crystal & system & functional & remark & result \\
\hline
a-SiO2 with 4.1 F/nm² & reaction RuO4 → RuO4 (which only trades O with the surface, and is left with no bond to it), surface cell area 1.45 nm², p = 10 Pa & transition-state theory on r²SCAN+rVV10 & this method missed its lab check on sticking probabilities; a product has no bond to the surface, and might desorb; one patch of a glass that a learned potential made; other bonds change too; the slab has a lower form; with estimated vibrations & log10 of the net rate per site in s⁻¹ at 150 °C, ignoring competing reactions -22.4; log10 of the net rate per site in s⁻¹ at 250 °C, ignoring competing reactions -18.1; log10 of the net rate per site in s⁻¹ at 350 °C, ignoring competing reactions -15.2; log10 of the net rate per site in s⁻¹ at 450 °C, ignoring competing reactions -13.1 \\
alpha-NbO2 & H substituting for O (H_O), 16f Wyckoff site, 3 Nb neighbours at a mean 2.04 Å, elemental reservoirs & r²SCAN with HSE06 band edges & a lower state may be missing; not checked against measurements & ΔH_f (E_F = E_VBM + E_g/2) 4.42 eV; stable charge state q at midgap E_F 1 e \\
SiH4 adsorbate on Si-terminated RhSi(011) with the MnP structure (lattice axes b < a < c) & - & r²SCAN+rVV10//rev-vdW-DF2 & the same calculation in rev-vdW-DF2 missed its lab check on binding energies & adsorption free energy in the harmonic approximation at 200 °C and 10 Pa 0.56 eV; adsorption free energy in the harmonic approximation at 300 °C and 10 Pa 0.78 eV; adsorption free energy in the harmonic approximation at 400 °C and 10 Pa 0.99 eV \\
CH3NC(CH3)NCH* dissociation into CH3CNCH3* and HCN* on Ru(10-11) & - & r²SCAN+rVV10//rev-vdW-DF2 & the same calculation in rev-vdW-DF2 missed its lab check & activation energy (E_a) relative to the adsorbed reactant state 0.57 eV \\